Calculated properties

Task: estimate the HSE06 result for a Cl–N defect pair (Cl(O)–N(O)) in monoclinic zirconium oxide [P21/c] (charge -1, spin 1/2, on the O site with 4 Zr at a mean 2.21 Å and the O site with 3 Zr at a mean 2.09 Å, about C1 symmetry, nucleus: Zr with 7 O at 2.06 to 2.30 Å, 5.56 Å from the atom with the most spin) (remark: hardly checked against measurements for such a metal; the orbital term is left out, and may be large; the isotropic part lacks core polarization).
Answer: axial ⁹¹Zr hyperfine coupling b (A∥ = a + 2b) 0.32 MHz

Q: What does r²SCAN on HSE06 geometries give for a F–Y defect pair (F(O)–Y(Zr)) in ordered Hf0.5Zr0.5O2 [Pc] (polar orthorhombic phase, Hf and Zr in alternate (001) planes, charge -1, spin 1/2, on the O site with 1 Hf and 2 Zr at a mean 2.11 Å, about C1 symmetry, nucleus: Zr with 7 O at 2.07 to 2.22 Å, 3.33 Å from the atom with the most spin) (remark: hardly checked against measurements for such a metal; this charge is never the stable one; the orbital term is left out, and may be large; the isotropic part lacks core polarization; in a test radical the isotropic part was over 25% off the all-electron value)?
A: The axial ⁹¹Zr hyperfine coupling b (A∥ = a + 2b) is -3.38 MHz.

Q: What does r²SCAN on HSE06 geometries give for a vacancy of O next to a vacancy of O in ZrSiO4 [I41/amd] (charge -1, spin 1/2, about C2 symmetry, nucleus: Zr with 6 O at 2.23 to 2.32 Å, with the most spin) (remark: hardly checked against measurements for such a metal; this charge is never the stable one; the orbital term is left out, and may be large; the isotropic part lacks core polarization; in a test radical the isotropic part was over 25% off the all-electron value)?
A: The axial ⁹¹Zr hyperfine coupling b (A∥ = a + 2b) is 19.7 MHz.